r2SCAN+rVV10 run on SnTe2 [I4/mmm] finished: N(E_F) with SOC = 0.56 per eV per atom